Computed values

Within DFT-PBE, orthorhombic tantalum(V) oxide (Ta2O5) (Pmmn) is found to have an electron effective mass m* of 0.47 m_0.
Within DFT-PBEsol, orthorhombic CsCu2I3 (Cmcm) ((010) in-plane biaxial strain of +1.5%) is found to have an electron effective mass m* of 0.25 m_0.
tetragonal O5Se2Y2Zr2 (I4/mmm) (under 4 GPa) was studied in DFT-PBEsol, where its electron effective mass m* equals 0.62 m_0.
Within DFT-PBEsol, Ga3PAs2 (Cmc21) (on the lattice of Al3PAs2) is found to have an electron effective mass m* of 0.14 m_0.
Within DFT-r2SCAN, ScCdInO4 (Imma) (-1.5% uniaxial strain along [100]) is found to have an electron effective mass m* of 0.29 m_0.
Within DFT (LDA), cubic Al4NP3 (P-43m) is found to have an electron effective mass m* of 0.23 m_0.
Within DFT-PBEsol, trigonal Al2InP3 (P3m1) ((0001) in-plane biaxial strain of -1.2%) is found to have an electron effective mass m* of 0.34 m_0.
Within DFT-PBE, hexagonal AlInO3 (P63/mmc) is found to have an electron effective mass m* of 0.26 m_0.
ZrO2 (P42/nmc) was studied in GLLB-SC, where its electron effective mass m* equals 1.04 m_0.
monoclinic Mo4Se3Te5 (Pm) (-3% biaxial strain in (001), no Poisson relaxation) was studied in PBE+D2 (remark: doubtful), where its electron effective mass m* equals 0.43 m_0.
1T-hafnium diselenide was studied in PBE+D3(BJ) (remark: doubtful: the gap is so narrow that the bands may be inverted), where its electron effective mass m* equals 0.40 m_0.
orthorhombic Ba3HfO9Ti2 (Amm2) was studied in DFT-PBE, where its electron effective mass m* equals 0.87 m_0.
H2SO3 (P1) was studied in rev-vdW-DF2, where its electron effective mass m* equals 1.51 m_0.
monoclinic Al2BGaN4 (Cm) was studied in DFT-PBE, where its electron effective mass m* equals 0.33 m_0.
Within GLLB-SC, SnSi3CGe3 (Cm) (-2.25% biaxial strain in the (001) plane) (remark: doubtful) is found to have an electron effective mass m* of 0.33 m_0.
Ruddlesden-Popper Sr2ZrO4 (I4/mmm) (at 4 GPa) was studied in DFT-PBEsol (remark: doubtful), where its electron effective mass m* equals 0.50 m_0.